Computed values

When ordered SnS₀.₂₅Se₁.₇₅ [Cm, no. 8] is calculated with PET-OMat-S+D3(BJ) (machine-learned potential), the lowest zone-center optical phonon frequency (negative if imaginary) is 34.70 cm⁻¹.
We ran DFT (PBEsol) on Hf₂ZrIrAu₂Al₃ [Amm2, no. 38] and found that its lowest zone-center optical phonon frequency (negative if imaginary) is 94.99 cm⁻¹.
We ran PET-OMAD-S (machine-learned potential) on InAl3BAs5 [R3m] and found that its lowest zone-center optical phonon frequency (negative if imaginary) is 34.95 cm⁻¹.
We ran optPBE-vdW on IrPTe [P2₁/c, no. 14] and found that its lowest zone-center optical phonon frequency (negative if imaginary) is 96.49 cm⁻¹.
We ran SevenNet-0 (machine-learned potential) on Sc2In3 [P4/m] and found that its lowest zone-center optical phonon frequency (negative if imaginary) is 56.96 cm⁻¹.
We ran MACE-MPA-0 (machine-learned potential) on Y₃Cu₂ [Cmmm, no. 65] and found that its lowest zone-center optical phonon frequency (negative if imaginary) is 73.92 cm⁻¹.
We ran DFT (PBEsol) on MgB₂S₄ [I4/m, no. 87] and found that its lowest zone-center optical phonon frequency (negative if imaginary) is 53.74 cm⁻¹.
We ran DFT (PBEsol) on Ir2CoZn [I-4m2] and found that its lowest zone-center optical phonon frequency (negative if imaginary) is 143.9 cm⁻¹.
We ran optB88-vdW on ordered Pb₂CdSe₂.₅Te₀.₅ [P-3m1, no. 164] and found that its lowest zone-center optical phonon frequency (negative if imaginary) is 23.32 cm⁻¹.
When Cs₂SrZn₂S₄ [C2/m, no. 12] is calculated with DFT (PBEsol), the lowest zone-center optical phonon frequency (negative if imaginary) is 45.43 cm⁻¹.
We ran DFT (PBEsol) on Sc₃In₂Te₆ [C2/m, no. 12] and found that its lowest zone-center optical phonon frequency (negative if imaginary) is 53.48 cm⁻¹.
We ran PET-MAD-S 1.6+D3(BJ) (machine-learned potential) on CaPS₃ [R-3, no. 148] and found that its lowest zone-center optical phonon frequency (negative if imaginary) is 49.93 cm⁻¹.
We ran DFT (PBEsol) on SrMg₂PtGe [I4mm, no. 107] and found that its lowest zone-center optical phonon frequency (negative if imaginary) is 83.67 cm⁻¹.
When Ti₃VC₂P₂ [P3m1, no. 156] is calculated with PET-MAD-S 1.6 (machine-learned potential), the lowest zone-center optical phonon frequency (negative if imaginary) is 162.4 cm⁻¹.
When Ru4RhPt3 [P4mm] is calculated with DFT (PBEsol), the lowest zone-center optical phonon frequency (negative if imaginary) is 60.33 cm⁻¹.
When TiCu₂Al₄ [R3m, no. 160] is calculated with DFT (PBEsol), the lowest zone-center optical phonon frequency (negative if imaginary) is 62.33 cm⁻¹.
We ran DFT (PBEsol) on ordered NiGe₀.₅Si₀.₅ [Pmc2₁, no. 26] and found that its lowest zone-center optical phonon frequency (negative if imaginary) is 126.8 cm⁻¹.
We ran PET-OMat-S (machine-learned potential) on Hg₂SiS₄ [I-42m, no. 121] and found that its lowest zone-center optical phonon frequency (negative if imaginary) is 22.89 cm⁻¹.
We ran DFT (PBEsol) on MgScIrNi [F-43m, no. 216] and found that its lowest zone-center optical phonon frequency (negative if imaginary) is 141.0 cm⁻¹.
When RbNbS₃ [Cmc2₁, no. 36] is calculated with SevenNet-0 (machine-learned potential), the lowest zone-center optical phonon frequency (negative if imaginary) is 22.00 cm⁻¹.
When LaAuO [P4/nmm, no. 129] is calculated with DFT (PBEsol), the lowest zone-center optical phonon frequency (negative if imaginary) is 46.36 cm⁻¹.
We ran PET-MAD-S 1.6 (machine-learned potential) on SrCaAg2 [P4/mmm] and found that its lowest zone-center optical phonon frequency (negative if imaginary) is 64.21 cm⁻¹.
We ran DFT (PBEsol) on Mg₆SSe₅ [C2/m, no. 12] and found that its lowest zone-center optical phonon frequency (negative if imaginary) is 104.2 cm⁻¹.
When CuAl₈ [I4/mmm, no. 139] is calculated with DFT (PBEsol), the lowest zone-center optical phonon frequency (negative if imaginary) is 85.90 cm⁻¹.